Calculated properties

| Crystal | Space group | System | Method | Remark | Result |
|---|---|---|---|---|---|
| Sr<sub>2</sub>Au<sub>4</sub>Ga<sub>3</sub>Al | P-4m2, tetragonal | - | DFT-PBEsol | - | DOS within ~0.4 eV of E<sub>F</sub> 0.439 states/eV per atom |
| Ta<sub>5</sub>Mn<sub>4</sub>Rh(110) surface | P4/mmm, tetragonal | d<sub>slab</sub> = 8.5 Å | HSE12s | - | WF 4.72 eV |
| BaSr<sub>2</sub>Mg | C2/m, monoclinic | Sr<sub>Ba</sub><sup>×</sup>, supercell size: 32 atoms | optB88-vdW | - | DOS within ~0.4 eV of E<sub>F</sub> 1.050 states/eV per atom |
| ScRh<sub>4</sub>Ga<sub>3</sub>(10-10) surface | R-3m, rhombohedral | d<sub>slab</sub> = 3.7 Å | DFT-HSE06 | doubtful: it includes the strain energy of another functional's geometry | surface energy σ 1.97 J m-2 |
| YGaGe | P3m1 | - | DFT-PBEsol | - | computed band gap 0.00 eV |
| Ta3Mo8 | C2/m | (001) surface, 11.9 Å film | SG4 | - | WF 3.78 eV |
| Cs<sub>2</sub>PbCl<sub>6</sub> | P-3m1, trigonal | - | DFT-PBEsol | - | effective mass of electrons 0.60 m₀ |
| Fr<sub>2</sub>VOF<sub>5</sub> | I4mm, tetragonal | - | DFT-PBEsol | - | effective mass of electrons 7.85 m₀ |
| YScCSe | P63mc | neutral Se vacancy, 32-atom cell, from the pure elements | DFT-PBEsol | - | formation enthalpy 3.66 eV |
| VAu<sub>3</sub>(110) surface | P4/nmm, tetragonal | d<sub>slab</sub> = 6.6 Å | DFT-r2SCAN | doubtful | surface energy σ 1.09 J m-2 |
| Cr<sub>5</sub>Al | Cmmm, orthorhombic | - | DFT-PBEsol | doubtful | magnetic moment 0.41 μB per atom |
| Pd<sub>2</sub>NiF<sub>8</sub>(100) surface | C2/m, monoclinic | d<sub>slab</sub> = 8.9 Å | SOGGA | not the ground state; doubtful | magnetic moment 0.12 μB per atom |
| Sn<sub>3</sub>Ge<sub>3</sub>S<sub>4</sub>Se<sub>8</sub> | - | 2D slab | DFT (LDA) | - | VBM depth below vacuum 6.00 eV |
| LaIn3Bi2 | C2/c | (001) surface, 4.6 Å film | DFT-r2SCAN | - | VBM depth below vacuum 4.23 eV |
| Ti2ZnN | P63/mmc | Pd substituting for Zn, 1 in 8 | DFT-r2SCAN | - | length of lattice vector a 2.993 angstrom; unit-cell parameter c 13.37 angstrom; doped-site bond distance d<sub>avg</sub>, averaged over the 12 nearest neighbours 2.894 angstrom; atomic volume change ΔΩ/Ω<sub>0</sub> -0.236 % |
| SnGeTe<sub>2</sub>(100) surface | Fdd2, orthorhombic | d<sub>slab</sub> = 19.4 Å | HISS+SOC | - | conduction band minimum below the vacuum level 4.21 eV |
| stannite Ag<sub>2</sub>ZnSnS<sub>4</sub> | - | vanadium-on-tin substitution, 1/4 substitution | r²SCAN+rVV10 | - | total spin magnetic moment of the cell 1 Bohr magnetons; maximum spin magnetic moment on a single atom 1.072 Bohr magnetons |
| HfTa<sub>2</sub>C<sub>2</sub> | Immm, orthorhombic | C<sub>i</sub><sup>×</sup>, supercell size: 35 atoms | r²SCAN+SOC | - | DOS within ~0.4 eV of E<sub>F</sub> 0.299 states/eV per atom |
| ZrNi<sub>4</sub>P<sub>2</sub> | P4<sub>2</sub>/mnm, tetragonal | W<sub>Zr</sub>, 1/4 substitution | DFT-r2SCAN | - | ΔE<sub>sub</sub> 3.51 eV |
| Ca<sub>2</sub>ZrO<sub>4</sub> | Pbam, orthorhombic | - | SevenNet-l3i5 (machine-learned potential) | - | formation energy per atom -3.17 eV/atom |
| ZrTi<sub>2</sub>Sn<sub>2</sub>Se<sub>10</sub> | C2/m, monoclinic | - | rVV10 | - | formation energy per atom -0.78 eV/atom |
| Ag3AsO4 | P-1 | neutral Ag interstitial, 32-atom cell, from the pure elements | SevenNet-l3i5 (machine-learned potential) | - | formation enthalpy 1.03 eV |
| TaAu<sub>4</sub> | I4/mmm, tetragonal | - | EAM (force field) | doubtful: it relaxed to a cell whose proportions differ from the given one's by over 8% | C11 237.2 GPa; C12 94.03 GPa; C13 138.5 GPa; C33 170.9 GPa; C44 34.10 GPa |
| Ba<sub>3</sub>NiO<sub>4</sub> | R-3c, rhombohedral | As<sub>O</sub> (next to 1 Ni), 1/16 substitution | DFT-r2SCAN | - | total spin magnetic moment of the cell 7 Bohr magnetons; maximum spin magnetic moment on a single atom 1.411 Bohr magnetons |
| La6MoO12 | R-3 | S substituting for O (next to 1 Mo), 2.78% S | DFT-HSE06 | - | length of lattice vector a 10.30 angstrom; unit-cell parameter c 10.01 angstrom; mean dopant–nearest-neighbour distance 2.516 angstrom; atomic volume change ΔΩ/Ω<sub>0</sub> 2.043 % |
| TeSe(010) surface | P2<sub>1</sub>2<sub>1</sub>2<sub>1</sub>, orthorhombic | d<sub>slab</sub> = 9.9 Å | DFT-HSE06 | - | DOS within ~0.2 eV of E<sub>F</sub> 0.176 states/eV per atom |
| Mg<sub>3</sub>Y<sub>2</sub>Co<sub>2</sub>(100) surface | Cmmm, orthorhombic | d<sub>slab</sub> = 7.4 Å | DFT-PBEsol | - | ⟨d<sub>NN</sub>⟩ 2.630 angstrom; film thickness t from the outermost nuclear positions 5.677 angstrom; shortest interatomic distance 2.206 angstrom |
| TiTaZnC(11-20) surface | R3m, rhombohedral | d<sub>slab</sub> = 4.6 Å | DFT-HSE06 | - | computed band gap 0.00 eV |
| Ti2AlN | P63/mmc | (10-10) surface, 7.7 Å film | DFT-r2SCAN | - | DOS within ~0.2 eV of E<sub>F</sub> 0.748 states/eV per atom |
| Ba3SSe2 | C2/c | As substituting for S, 1 in 6 | revPBE0 | - | computed E<sub>LUMO</sub> − E<sub>HOMO</sub> 1.857 eV; total spin magnetic moment of the cell 1 Bohr magnetons |
| YScCS(11-20) surface | P6<sub>3</sub>mc, hexagonal | d<sub>slab</sub> = 3.5 Å | DFT-HSE06 | - | surface energy σ 1.17 J m-2 |
| AlB2-type TaB<sub>2</sub> | - | Br<sub>B</sub>, 1/16 substitution | SG4 | - | DOS within ~0.4 eV of E<sub>F</sub> 0.296 states/eV per atom |